With PET-OMAD-S (machine-learned potential), we obtain for CaCdBi (I4/mmm, No. 139) an E_form of -0.51 eV atom⁻¹.
With RPA@PBEsol, we obtain for VPt (P4/mmm, No. 123) (remark: doubtful: it includes the strain energy of another functional's geometry) an E_form of -0.63 eV atom⁻¹.
With DFT-LDA, we obtain for ScTi (P-6m2) (1 + 1 superlattice) an E_form of 0.10 eV atom⁻¹.
With MS-PBEl, we obtain for B4NP2Sb (P3m1, No. 156) an E_form of 0.17 eV atom⁻¹.
Calculations on ZrTiP2O (C2/m, No. 12) with r²SCAN yield an E_form of -1.70 eV atom⁻¹.
With r²SCAN+rVV10, we obtain for ordered Cd0.6Zn0.4Se0.2S0.2Te0.6 (Cm, No. 8) an E_form of -0.60 eV atom⁻¹.
Calculations on NiCd (Pnma, No. 62) with SevenNet-0 (machine-learned potential) yield an E_form of 0.06 eV atom⁻¹.
Calculations on Na2InGaTe4 (I-42m) with r²SCAN+D3(BJ)-ATM+SOC yield an E_form of -0.67 eV atom⁻¹.
Calculations on Rb2MgO2 (Ibam, No. 72) with HSE yield an E_form of -1.64 eV atom⁻¹.
Calculations on Pb3Hg2Se5 (R3m, No. 160) with PET-OMAD-S (machine-learned potential) yield an E_form of -0.25 eV atom⁻¹.
With rev-vdW-DF2, we obtain for ScAu5Si (P4/mmm, No. 123) (remark: doubtful: it includes the strain energy of another functional's geometry) an E_form of -0.33 eV atom⁻¹.
With r²SCAN+SOC, we obtain for HfInSn (Cmcm, No. 63) an E_form of -0.24 eV atom⁻¹.
Calculations on HfZrMoTe6 (P3m1, No. 156) with optPBE-vdW yield an E_form of -0.56 eV atom⁻¹.
With HSE, we obtain for Na2LiSb (F-43m) an E_form of -0.55 eV atom⁻¹.
Calculations on Sn5PbSi4Ge2 (P1, No. 1) with vdW-DF2 (remark: doubtful: it includes the strain energy of another functional's geometry) yield an E_form of 0.22 eV atom⁻¹.
Calculations on SrGe5Te6 (C2/m) with r²SCAN+rVV10+SOC yield an E_form of -0.29 eV atom⁻¹.